We ran the learned potential PET-MAD (on structures that it relaxed and DFT didn't) on B2 LaMg [Pm-3m] (ion: H, by: interstitial) and found that its H interstitial migration barrier (MLIP) is 0.42 eV and its ML-potential 3D percolation barrier for interstitial H migration is 0.42 eV.
We ran the learned potential PET-MAD (on structures that it relaxed and DFT didn't) on La₂Mg₃Ag [P4₃32] (ion: H, by: interstitial) and found that its H interstitial migration barrier (MLIP) is 0.17 eV and its ML-potential 3D percolation barrier for interstitial H migration is 0.18 eV.